First-principles data

Q: What does PBEsol give for orthorhombic Fe4PtPdNi2 in No. 65 (under an applied pressure of 5 GPa)?
A: The net magnetic moment is 1.59 μB/atom.

Task: estimate the r2SCAN result for Ta7V in Pmmm (-0.8% biaxial strain in the (100) plane).
Answer: density of states within about 0.2 eV of the Fermi level 1.345 states/eV per atom, energy relative to the unstrained cell 1.733 meV/atom and mean in-plane stress, positive in tension -1.874 GPa

Q: What does PET-OMat-S (machine-learned potential) give for trigonal InGa3NAs3 in No. 156?
A: The bulk modulus is 62 GPa.

Q: What does MS2 give for tetragonal Ti2Fe3Al in No. 123 ([001] axis strained uniaxially by +3%)?
A: The density of states within about 0.2 eV of the Fermi level is 0.522 states/eV per atom.

Task: estimate the PBEsol result for rhombohedral MgZn6Se5Te2 in No. 160 (+0.8% (0001) biaxial strain) (remark: doubtful: the gap is so narrow that the bands may be inverted).
Answer: mean electron effective mass 0.08 m_e

Task: estimate the r2SCAN result for rhombohedral Al7PN2Sb4 in No. 160.
Answer: density of states within about 0.4 eV of the Fermi level 0.104 states/eV per atom

Task: estimate the PBEsol result for Y3Sc3C2 in C2.
Answer: formation energy -0.24 eV/atom

Q: What does MACE-MPA-0 (machine-learned potential) give for rhombohedral IrCo2PdGa4 in No. 166?
A: The elastic constant C44 is 29.02 GPa, the Poisson's ratio (Hill average) is 0.407, the longitudinal speed of sound in a polycrystal is 4.511 km/s, the transverse speed of sound in a polycrystal is 1.784 km/s and the elastic Debye temperature is 253.6 K.

Q: What does AM05 give for orthorhombic VRuFePt in No. 47 (remark: doubtful: it includes the strain energy of another functional's geometry)?
A: The formation energy is -0.25 eV/atom.

Q: What does PBEsol give for trigonal Fe2Co9Pd in No. 156 ([0001] axis strained uniaxially by -2%)?
A: The net magnetic moment is 1.61 μB/atom.

Q: What does PBEsol give for Fe2Pt7 in Fmmm?
A: The density is 18.96 g/cm³, the mean distance to the nearest neighbour is 2.666 Å, the lattice constant a is 3.859 Å, the lattice constant b is 11.53 Å, the lattice constant c is 11.63 Å and the mean distance from the Fe site to its 12 nearest neighbours is 2.692 Å.

Task: estimate the r2SCAN+rVV10 result for hexagonal PtSSe in No. 186.
Answer: bulk modulus 49 GPa

Q: What does LDA give for La3FeInS7 in P63 (remark: not the ground state)?
A: The largest spin moment on one atom is 3.381 μB.

Q: What does LDA (VWN) give for cubic TbTe in No. 225 (-2% (110) biaxial strain)?
A: The net magnetic moment is 2.78 μB/atom.

Q: What does PET-OMat-S (machine-learned potential) give for In4Cd3 in R-3m (remark: doubtful: it relaxed to a cell whose proportions differ from the given one's by over 8%)?
A: The formation energy is 0.02 eV/atom.

Task: estimate the HSE06 result for orthorhombic Pb2MgSe3 in No. 71 (+2% (001) biaxial strain).
Answer: computed smallest direct gap 1.606 eV, hole mass (harmonic mean over directions) 0.214 m_e, energy relative to the unstrained cell 6.397 meV/atom and mean in-plane stress, positive in tension 1.909 GPa

Q: What does LAK give for cubic Ag2HfSO6 in No. 225?
A: The computed band gap is 2.68 eV.

Task: estimate the OFR2 result for tetragonal CrPt6Tl in No. 123.
Answer: net magnetic moment 0.32 μB/atom

Q: What does HSE06+D3 give for tetragonal NaHO in No. 129?
A: The density is 2.110 g/cm³, the mean distance to the nearest neighbour is 1.417 Å, the lattice constant a is 4.406 Å, the lattice constant c is 3.243 Å and the mean distance from the O site to its first shell of neighbours is 0.962 Å.
Measurements on NaHO (Cmcm) find a density of 2.03 g/cm³.

Q: What does SevenNet-0 (machine-learned potential) give for tetragonal La2MnIr3As4 in No. 115?
A: The bulk modulus is 106 GPa.

Task: estimate the HSE06 result for IrCuAl2 in Cmme (at 1.5 GPa).
Answer: computed band gap 0.00 eV

Q: What does SG4 give for YScSe in P4/nmm (on the lattice of YScTe)?
A: The density of states within about 0.2 eV of the Fermi level is 1.032 states/eV per atom, the shear modulus (Hill average) is 28.05 GPa, the Young's modulus (Hill average) is 67.77 GPa, the elastic constant C11 is 64.01 GPa, the elastic constant C12 is 35.82 GPa and the elastic constant C13 is 18.21 GPa.

Task: estimate the r2SCAN result for tetragonal ZrTa2Fe3 in No. 123 (spin polarisation off).
Answer: density of states within about 0.4 eV of the Fermi level 0.912 states/eV per atom and energy relative to the ferromagnetic start 249.1 meV per Fe atom

Q: What does LDA give for tetragonal Rb2CuAuC4 in No. 123?
A: The formation energy is 0.48 eV/atom.